{"formula": "the intermediate in the aqueous cleavage of the Si-O bond of Si(OSiH3)F2-OSiH3 (a cluster model of SiO2) by H3PO4", "case": "no further explicit waters, etchant at 1 mol/L, associative path; at this point: adduct", "xc": "ωB97M-V/SMD//B3LYP-D4", "Wiberg bond order (WBO) of the silicon–oxygen bond to the leaving group": 0.67, "q_IAO(central Si) [e]": 1.98, "IAO charge on the leaving O [e]": -1.00}
{"formula": "the first intermediate in the aqueous cleavage of the Si-N bond of SiF3-NHSiH3 (a cluster model of silicon nitride) by H3PO4", "case": "3 further explicit waters, etchant at 1 mol/L, associative path; at this point: adduct", "xc": "ωB97M-V/SMD//B3LYP-D4", "Si-O Wiberg bond order (new bond)": 0.45}
{"formula": "third stable intermediate for F⁻ attack breaking the Si-O bond in water, SiF3-OSiH3 cluster representing SiO2", "case": "1 further explicit water, etchant at 1 mol/L, associative path; at this point: adduct", "xc": "ωB97M-V/SMD//B3LYP-D4", "Wiberg bond order (WBO) of the silicon–oxygen bond to the leaving group": 0.29, "q_IAO(central Si) [e]": 1.98, "IAO charge on the leaving O [e]": -0.81}